Simulation summary

| compound | symmetry | system | theory | result |
|---|---|---|---|---|
| orthorhombic LiTi2Pt3As3 | Imm2, No. 44 | - | DFT-r2SCAN | net magnetic moment μ 0.00 μB per atom |
| hexagonal KBaZn2P2 | P63/mmc, No. 194 | NSP calculation | DFT-r2SCAN | modulus of elasticity in shear 33 GPa; Young's modulus 80 GPa |
| cubic YbAuPb | F-43m, No. 216 | - | DFT-PBE | enthalpy of formation -0.56 eV atom⁻¹ |
| Be2(H2PO2)3(OH) | P1 | - | DFT-PBE | crystal density 1.53 g/cm^3; decomposition energy (negative if stable) 35 meV atom⁻¹; cohesive energy of the solid 4.31 eV atom⁻¹ |
| rhombohedral Cu2HfBr6 | R-3, No. 148 | - | r²SCAN+rVV10 | enthalpy of formation -1.00 eV atom⁻¹ |
| triclinic CsZrTc2Te6 | P-1, No. 2 | - | the learned potential PET-MAD, at its own relaxed structure and not DFT's | equilibrium volume predicted by a machine-learned interatomic potential 35.68 Å^3/atom; formation energy ΔEf with structures relaxed and evaluated by a machine-learned interatomic potential -0.655 eV atom⁻¹; ΔE_MLIP vs. competing phases (all phases MLIP-relaxed) 54 meV atom⁻¹ |
| tetragonal NaLu2TaO4F4 | I-4, No. 82 | - | DFT-r2SCAN | net magnetic moment μ 0.00 μB per atom |
| orthorhombic ScCoH4 | Cmcm, No. 63 | NSP calculation | DFT-r2SCAN | cell volume per atom 7.0 Å^3/atom |
| tetragonal Be3As2 | I41/acd, No. 142 | - | r²SCAN+rVV10 | enthalpy of formation -0.17 eV atom⁻¹ |
| orthorhombic LuTa4B4 | Immm, No. 71 | - | DFT-PBE | enthalpy of formation -0.59 eV atom⁻¹ |
| Ag7V2O2Br9 | Immm | - | r²SCAN+U+rVV10 | crystal density 6.12 g/cm^3; decomposition energy (negative if stable) 64 meV atom⁻¹; DOS at EF 0.22 per eV per atom |
| tetragonal NaAgO | I4/mmm, No. 139 | - | DFT-PBE | enthalpy of formation -0.81 eV atom⁻¹ |